monoclinic cesium lithium iron sulfide CsLiFeS$_{2}$ (C2/m) was studied in DFT-r2SCAN, where its V/N equals 23.1 Å³/atom.
Within DFT-r2SCAN, tetragonal MnPt$_{15}$Al$_{4}$ intermetallic (P4/mmm) is found to have a V/N of 14.8 Å³/atom.